Calculated properties

Q: What does r²SCAN+rVV10 give for the reaction [C6H5S]* + MoCl5 → Cl* + [C6H5S]MoCl4* at a full inhibitor layer of benzenethiol (bound by PhSH → C6H5S* + ½ H2; 2.8 per nm²) on pristine (100) surface of TiN (1.78 nm² cell) (remark: not checked against measurements; in the adsorbed product the ligand only bridges to the surface)?
A: The adsorbed-product state energy with respect to the isolated reactants is -3.01 eV.

Q: What does HSE06-D3(BJ)//r²SCAN+rVV10 give for the reaction CCTBA → Co2(CO)5(C6H10)* + CO (CCTBA = dicobalt hexacarbonyl tert-butylacetylene) on methylated amorphous SiO2 (a model of SiOCH), with 2.8 Si-CH3 and 1.4 OH per nm² (1.45 nm² cell) (remark: not checked against measurements; its electronic state is in doubt; one patch of a glass that a learned potential made; the slab may have a lower form)?
A: The reaction energy from the separated reactants to the separated products is 0.47 eV.

Q: What does r²SCAN+rVV10 give for the reaction [C6H5N]H* + CoCp(CO)2 → [C6H5N]Co(CO)2* + CpH (CoCp(CO)2 = dicarbonyl(cyclopentadienyl)cobalt) at a full inhibitor layer of aniline (bound by aniline → C6H6N* + ½ H2; 2.0 per nm²), less one molecule per cell, on bare Co(0001) (1.47 nm² cell) (remark: not checked against measurements; a structure isn't fully relaxed; other bonds change too)?
A: The reaction energy from the separated reactants to the separated products is -0.59 eV.

Q: What does optB88-vdW//r²SCAN+rVV10 give for the reaction [C4H9O3P]H* + Hf(NMe2)4 → [C4H9O3P]Hf(NMe2)3* + HNMe2 (Hf(NMe2)4 = tetrakis(dimethylamido)hafnium) at a full inhibitor layer of butylphosphonic acid (bound by BuPO3H2 → PC4H10O3* + ½ H2; 4.8 per nm²) on bare Pt(111) (1.67 nm² cell) (remark: not checked against measurements; a chelated product may be lower)?
A: The adsorbed-product state energy with respect to the isolated reactants is -2.86 eV and the reaction energy from the separated reactants to the separated products is -2.13 eV.

Task: estimate the r²SCAN+rVV10 result for the reaction SiH3(NiPr2) → SiH2(NiPr2)* + H* (SiH3(NiPr2) = (diisopropylamino)silane) at a full inhibitor layer of butanethiol (bound by BuSH → C4H9S* + ½ H2; 6.1 per nm²), less one molecule per cell, on clean W(110) surface (1.48 nm² cell) (remark: not checked against measurements; the reference layer relaxed to a lower form).
Answer: adsorbed-product state energy with respect to the isolated reactants -0.17 eV

Q: What does ωB97M-V//r²SCAN+rVV10 give for the reaction O-H* + HfCp(OMe)3 → O-Hf(C5H5)(OMe)2* + MeOH (HfCp(OMe)3 = (cyclopentadienyl)trimethoxohafnium) at a full inhibitor layer of acetic acid (bound by AcOH + OH* → C2H3O2* + H2O; 6.7 per nm²), less one molecule per cell, on non-crystalline HfO2 with 6.7 surface OH groups per square nanometer (1.19 nm² cell) (remark: not checked against measurements; one patch of a glass that a learned potential made; other bonds change too)?
A: The reaction energy from the separated reactants to the separated products is -0.72 eV.

Q: What does optB88-vdW//r²SCAN+rVV10 give for the reaction Ru(tmm)(CO)3 → Ru(tmm)(CO)2* + CO* (Ru(tmm)(CO)3 = tricarbonyl(trimethylenemethane)ruthenium) at a full inhibitor layer of (dimethylamino)trimethylsilane (bound by SiMe3(NMe2) → SiC5H14N* + H*; 2.7 per nm²), less one molecule per cell, on clean CoSi2(111) surface with Si-Co-Si trilayer termination (1.10 nm² cell) (remark: not checked against measurements)?
A: The adsorbed-product state energy with respect to the isolated reactants is -1.52 eV.

Q: What does HSE06-D3(BJ)//r²SCAN+rVV10 give for the reaction MoO2(acac)2 → MoC10H14O5* + O* (MoO2(acac)2 = bis(acetylacetonato)dioxomolybdenum) on silicon (100) surface, 2×1 dimer reconstruction, with one hydrogen atom on each dimer atom (2.36 nm² cell) (remark: not checked against measurements; other bonds change too)?
A: The adsorbed-product state energy with respect to the isolated reactants is -2.10 eV.

Q: What does optB88-vdW//r²SCAN+rVV10 give for the reaction CoCp(CO)2 → Co(CO)2* + C5H5* (CoCp(CO)2 = dicarbonyl(cyclopentadienyl)cobalt) at a full inhibitor layer of aniline (bound by aniline → C6H6N* + ½ H2; 5.4 per nm²), less one molecule per cell, on clean Cu(111) surface (1.48 nm² cell) (remark: not checked against measurements; a product has no bond to the surface, and might desorb; the inhibitors move aside, over an unknown barrier)?
A: The adsorbed-product state energy with respect to the isolated reactants is 1.69 eV.

Task: estimate the HSE06-D3(BJ)//r²SCAN+rVV10 result for the reaction Hf(MeCp)2Me2 → Hf(MeCp)2Me* + Me* (Hf(MeCp)2Me2 = dimethylbis(methylcyclopentadienyl)hafnium) on native oxide of molybdenum, modeled as amorphous MoO3 with 4.1 OH per nm² (1.46 nm² cell) (remark: not checked against measurements; one patch of a glass that a learned potential made).
Answer: adsorbed-product state energy with respect to the isolated reactants -1.96 eV

Q: What does optB88-vdW//r²SCAN+rVV10 give for the reaction HfCl4 → HfCl3* + Cl* at a full inhibitor layer of (dimethylamino)dimethyl(octyl)silane (bound by SiMe2(nOct)(NMe2) → SiC12H28N* + ½ H2; 1.9 per nm²), less one molecule per cell, on clean Ru(0001) surface (1.57 nm² cell) (remark: not checked against measurements; the inhibitors move aside, over an unknown barrier; the reference layer relaxed to a lower form)?
A: The adsorbed-product state energy with respect to the isolated reactants is -2.27 eV.

Q: What does rev-vdW-DF2//r²SCAN+rVV10 give for the reaction HfCl4 → HfCl3* + Cl* at a full inhibitor layer of (dimethylamino)trimethylsilane (bound by SiMe3(NMe2) → SiC5H14N* + ½ H2; 2.0 per nm²) on clean Rh(111) surface (0.99 nm² cell) (remark: not checked against measurements; its electronic state is in doubt; r2SCAN+rVV10's magnetism here may be an artefact; the inhibitors move aside, over an unknown barrier)?
A: The adsorbed-product state energy with respect to the isolated reactants is -1.16 eV.